We ran r2SCAN + T-matrix and Boltzmann transport on the point defect Sc$_{Al}$ in alpha-Al$_2$O$_3$ (neutral, averaged over directions) (remark: this method missed its lab check) and found that its lattice thermal conductivity (LTC) with 1 × 10^17 defects/cm^3 at T = 300 K is 39.5 W/m·K, its κ$_{ph}$ (T = 300 K, n$_{def}$ = 1 × 10¹⁸ cm⁻³) is 39.4 W/m·K, its phonon thermal conductivity at 300 K and a defect density of 1 × 10¹⁹ cm⁻³ is 38.8 W/m·K, its lattice thermal conductivity κ$_L$ (300 K, 1e20 defects/cm³) is 34.6 W/m·K and its κ$_L$ at 300 K with 1 × 10²¹ defects/cm³ is 22.7 W/m·K. We ran HSE06 (partly with r2SCAN force constants) + T-matrix and Boltzmann transport on interstitial P in 4H-SiC (P63mc) (4H polytype, charge +3, no free-carrier scattering, 1e20 defects/cm³, averaged over directions) (remark: the same calculation in r2SCAN missed its lab check on dopants that give free carriers; the defect's scattering is probably a little low; from a small supercell, whose images affect the defect strongly) and found that its κ$_L$ (300 K, boundary MFP 20 nm) is 23.5 W/m·K, its κ$_L$ (300 K, boundary MFP 100 nm) is 51.4 W/m·K and its κ$_L$ (300 K, boundary MFP 1000 nm) is 118 W/m·K. When the point defect Zr$_{Ga}$ in zincblende GaAs (charge +1, no free-carrier scattering, 1e20 defects/cm³) is calculated with HSE06 (partly with r2SCAN force constants) + T-matrix and Boltzmann transport (remark: the same calculation in r2SCAN missed its lab check on dopants that give free carriers; the defect's scattering is probably a little low; from a small supercell, whose images affect the defect strongly), the κ$_L$ (300 K, boundary MFP 20 nm) is 5.60 W/m·K, the κ$_L$ (300 K, boundary MFP 100 nm) is 10.7 W/m·K and the κ$_L$ (300 K, boundary MFP 1000 nm) is 17.8 W/m·K. We ran HSE06 (partly with r2SCAN force constants) + T-matrix and Boltzmann transport on the point defect Sn$_{Si}$ in beta-Si$_3$N$_4$ (charge -2, Sn relaxed off the site, like an interstitial beside a vacancy, no free-carrier scattering, averaged over directions) (remark: the same calculation in r2SCAN missed its lab check on dopants that give free carriers; the defect's scattering is probably a little low; this method makes the pure crystal's conductivity far too high) and found that its lattice thermal conductivity (LTC) with 1 × 10^17 defects/cm^3 at T = 300 K is 203 W/m·K, its κ$_{ph}$ (T = 300 K, n$_{def}$ = 1 × 10¹⁸ cm⁻³) is 194 W/m·K, its phonon thermal conductivity at 300 K and a defect density of 1 × 10¹⁹ cm⁻³ is 149 W/m·K and its lattice thermal conductivity κ$_L$ (300 K, 1e20 defects/cm³) is 62.9 W/m·K. We ran HSE06 (partly with r2SCAN force constants) + T-matrix and Boltzmann transport on the point defect Cu$_{C}$ in cubic diamond (C) (charge -1, 2 unpaired electrons, no free-carrier scattering) (remark: the same calculation in r2SCAN missed its lab check on dopants that give free carriers; leaves out scattering by the defect's spin or reorientation; rough, as its spin state depends on the k-points) and found that its lattice thermal conductivity (LTC) with 1 × 10^17 defects/cm^3 at T = 300 K is 2570 W/m·K, its κ$_{ph}$ (T = 300 K, n$_{def}$ = 1 × 10¹⁸ cm⁻³) is 2290 W/m·K, its phonon thermal conductivity at 300 K and a defect density of 1 × 10¹⁹ cm⁻³ is 1420 W/m·K and its lattice thermal conductivity κ$_L$ (300 K, 1e20 defects/cm³) is 470 W/m·K. When the point defect Y$_{Si}$ in zincblende Ge$_{0.5}$Si$_{0.5}$ (F-43m, No. 216) (ordered model, charge +1, Y relaxed off the site, no free-carrier scattering, 1e20 defects/cm³) is calculated with HSE06 (partly with r2SCAN force constants) + T-matrix and Boltzmann transport (remark: the same calculation in r2SCAN missed its lab check on dopants that give free carriers; rough, as its electronic state depends on the k-points; the real, disordered material conducts heat much less well), the LTC at 300 K with the defect modelled solely by its mass difference ΔM is 78.3 W/m·K and the lattice thermal conductivity at 300 K with defect scattering from force-constant changes only is 34.3 W/m·K. We ran HSE06 (partly with r2SCAN force constants) + T-matrix and Boltzmann transport on the point defect P$_{N}$ in w-AlN (charge +1, 1 unpaired electron, no free-carrier scattering, 1e20 defects/cm³) (remark: the same calculation in r2SCAN missed its lab check on dopants that give free carriers; the defect's scattering is probably a little low; leaves out scattering by the defect's spin or reorientation) and found that its κ$_{lat}$ perpendicular to c at 300 K is 128 W/m·K and its κ$_L$ ∥ c at 300 K is 120 W/m·K. When the point defect Cu$_{Mg}$ in periclase (MgO) (charge -1, no free-carrier scattering) is calculated with PBEsol (partly with r2SCAN force constants) + T-matrix and Boltzmann transport (remark: the same calculation in r2SCAN missed its lab check on dopants that give free carriers; the defect's scattering is probably a little low), the lattice thermal conductivity (LTC) with 1 × 10^17 defects/cm^3 at T = 300 K is 54.2 W/m·K, the κ$_{ph}$ (T = 300 K, n$_{def}$ = 1 × 10¹⁸ cm⁻³) is 53.9 W/m·K, the phonon thermal conductivity at 300 K and a defect density of 1 × 10¹⁹ cm⁻³ is 52.1 W/m·K, the lattice thermal conductivity κ$_L$ (300 K, 1e20 defects/cm³) is 43.3 W/m·K and the κ$_L$ at 300 K with 1 × 10²¹ defects/cm³ is 21.6 W/m·K. When the point defect Cd$_{In}$ in cubic InP (F-43m, No. 216) (charge -1, no free-carrier scattering, 1e20 defects/cm³) is calculated with r2SCAN + T-matrix and Boltzmann transport (remark: this method missed its lab check on dopants that give free carriers), the LTC at 300 K with the defect modelled solely by its mass difference ΔM is 64.1 W/m·K. We ran HSE06 (partly with r2SCAN force constants) + T-matrix and Boltzmann transport on the point defect H$_{i}$ in β-Ga$_2$O$_3$ (charge +1, no free-carrier scattering, 1e20 defects/cm³, averaged over directions) (remark: the same calculation in r2SCAN missed its lab check on dopants that give free carriers; the defect's scattering is probably a little low) and found that its lattice thermal conductivity at 300 K with defect scattering from force-constant changes only (defect mass neglected) is 15.4 W/m·K. When the point defect Si$_{Ga}$ in wurtzite GaN (P6$_3$mc, No. 186) (charge +1, no free-carrier scattering, averaged over directions) is calculated with HSE06 (partly with r2SCAN force constants) + T-matrix and Boltzmann transport (remark: the same calculation in r2SCAN missed its lab check on dopants that give free carriers; the defect's scattering is probably a little low), the lattice thermal conductivity (LTC) with 1 × 10^17 defects/cm^3 at T = 300 K is 238 W/m·K, the κ$_{ph}$ (T = 300 K, n$_{def}$ = 1 × 10¹⁸ cm⁻³) is 237 W/m·K, the phonon thermal conductivity at 300 K and a defect density of 1 × 10¹⁹ cm⁻³ is 223 W/m·K, the lattice thermal conductivity κ$_L$ (300 K, 1e20 defects/cm³) is 166 W/m·K and the κ$_L$ at 300 K with 1 × 10²¹ defects/cm³ is 82.5 W/m·K. When the point defect Zn$_{i}$ in cubic BN (charge +2, no free-carrier scattering, 1e20 defects/cm³) is calculated with HSE06 (partly with r2SCAN force constants) + T-matrix and Boltzmann transport (remark: the same calculation in r2SCAN missed its lab check on dopants that give free carriers; the defect's scattering is probably a little low; from a small supercell, whose images affect the defect strongly), the lattice thermal conductivity at 300 K with defect scattering from force-constant changes only (defect mass neglected) is 421 W/m·K. When the point defect Y$_{Ga}$ in zincblende GaP (neutral, 1e20 defects/cm³) is calculated with PBEsol (partly with r2SCAN force constants) + T-matrix and Boltzmann transport (remark: the same calculation in r2SCAN missed its lab check; from a small supercell, whose images affect the defect strongly), the κ$_L$ (300 K, boundary MFP 20 nm) is 6.03 W/m·K, the κ$_L$ (300 K, boundary MFP 100 nm) is 11.7 W/m·K and the κ$_L$ (300 K, boundary MFP 1000 nm) is 18.9 W/m·K. We ran r2SCAN + T-matrix and Boltzmann transport on Si on Al's site in AlSb (F-43m) (charge +1, no free-carrier scattering, 1e20 defects/cm³) (remark: this method missed its lab check on dopants that give free carriers) and found that its LTC at 300 K with the defect modelled solely by its mass difference ΔM is 62.7 W/m·K. We ran r2SCAN + T-matrix and Boltzmann transport on the point defect F$_{As}$ in cubic AlAs (neutral, F relaxed off the site, like an interstitial beside a vacancy, 1e20 defects/cm³) (remark: this method missed its lab check) and found that its κ$_L$ (300 K, boundary MFP 20 nm) is 6.24 W/m·K, its κ$_L$ (300 K, boundary MFP 100 nm) is 11.7 W/m·K and its κ$_L$ (300 K, boundary MFP 1000 nm) is 19.5 W/m·K. When the point defect K$_{In}$ in bixbyite In$_2$O$_3$ (Ia-3, No. 206) (S6-symmetric In site, charge -2, no free-carrier scattering, 1e20 defects/cm³) is calculated with r2SCAN + T-matrix and Boltzmann transport (remark: this method missed its lab check on dopants that give free carriers; rough, as an atom is too loosely held to be harmonic), the LTC at 300 K with the defect modelled solely by its mass difference ΔM is 12.9 W/m·K. We ran r2SCAN + T-matrix and Boltzmann transport on the point defect Ni$_{i}$ in diamond cubic Si (neutral, 1e20 defects/cm³) (remark: this method missed its lab check; rough, as an atom is too loosely held to be harmonic) and found that its κ$_L$ (300 K, boundary MFP 20 nm) is 13.6 W/m·K, its κ$_L$ (300 K, boundary MFP 100 nm) is 26.2 W/m·K and its κ$_L$ (300 K, boundary MFP 1000 nm) is 41.3 W/m·K. When the point defect P$_{O}$ in wurtzite ZnO (P6$_3$mc, No. 186) (charge -1, no free-carrier scattering, 1e20 defects/cm³, averaged over directions) is calculated with HSE06 (partly with r2SCAN force constants) + T-matrix and Boltzmann transport (remark: the same calculation in r2SCAN missed its lab check on dopants that give free carriers; the change in the bonds probably reaches beyond the atoms calculated), the LTC at 300 K with the defect modelled solely by its mass difference ΔM is 53.6 W/m·K. We ran HSE06 (partly with r2SCAN force constants) + T-matrix and Boltzmann transport on the point defect C$_{i}$ in diamond-cubic Ge (charge +1, 1 unpaired electron, no free-carrier scattering, 1e20 defects/cm³) (remark: the same calculation in r2SCAN missed its lab check on dopants that give free carriers; leaves out scattering by the defect's spin or reorientation; rough, as its electronic state depends on the k-points) and found that its lattice thermal conductivity at 300 K with defect scattering from force-constant changes only (defect mass neglected) is 37.9 W/m·K. We ran HSE06 (partly with r2SCAN force constants) + T-matrix and Boltzmann transport on the point defect N$_{O}$ in baddeleyite (ZrO$_2$) (threefold O site, charge -1, no free-carrier scattering, 1e20 defects/cm³, axes a < b < c) (remark: the same calculation in r2SCAN missed its lab check on dopants that give free carriers; the defect's scattering is probably a little low; the host's anharmonic force constants fit less well than usual) and found that its lattice thermal conductivity along the a axis at 300 K is 10.6 W/m·K, its lattice thermal conductivity along the b axis at 300 K is 12.7 W/m·K and its lattice contribution to the thermal conductivity normal to both the a and b axes at 300 K is 9.31 W/m·K. We ran r2SCAN + T-matrix and Boltzmann transport on vanadium incorporated on the In sublattice in zinc indium gallium oxide ZnInGaO$_4$ (R3m, No. 160) (ordered model, charge +2, no free-carrier scattering, 1e20 defects/cm³, averaged over directions) (remark: this method missed its lab check on dopants that give free carriers; the defect's scattering is probably a little low; the change in the bonds probably reaches beyond the atoms calculated; the real, disordered material conducts heat much less well) and found that its lattice thermal conductivity at 300 K with defect scattering from force-constant changes only is 18.4 W/m·K. When Zr on Hf's site in monoclinic HfO2 (P21/c) (neutral, averaged over directions) is calculated with HSE06 (partly with r2SCAN force constants) + T-matrix and Boltzmann transport (remark: the same calculation in r2SCAN missed its lab check; the host's anharmonic force constants fit less well than usual), the lattice thermal conductivity (LTC) with 1 × 10^17 defects/cm^3 at T = 300 K is 13.1 W/m·K, the κ$_{ph}$ (T = 300 K, n$_{def}$ = 1 × 10¹⁸ cm⁻³) is 13.1 W/m·K, the phonon thermal conductivity at 300 K and a defect density of 1 × 10¹⁹ cm⁻³ is 13.0 W/m·K, the lattice thermal conductivity κ$_L$ (300 K, 1e20 defects/cm³) is 12.6 W/m·K and the κ$_L$ at 300 K with 1 × 10²¹ defects/cm³ is 10.5 W/m·K. When the point defect As$_{O}$ in wurtzite BeO (P6$_3$mc, No. 186) (charge -1, no free-carrier scattering, averaged over directions) is calculated with r2SCAN + T-matrix and Boltzmann transport (remark: this method missed its lab check on dopants that give free carriers; the defect's scattering is probably a little low; the change in the bonds probably reaches beyond the atoms calculated), the lattice thermal conductivity (LTC) with 1 × 10^17 defects/cm^3 at T = 300 K is 353 W/m·K, the κ$_{ph}$ (T = 300 K, n$_{def}$ = 1 × 10¹⁸ cm⁻³) is 345 W/m·K, the phonon thermal conductivity at 300 K and a defect density of 1 × 10¹⁹ cm⁻³ is 289 W/m·K, the lattice thermal conductivity κ$_L$ (300 K, 1e20 defects/cm³) is 133 W/m·K and the κ$_L$ at 300 K with 1 × 10²¹ defects/cm³ is 36.0 W/m·K.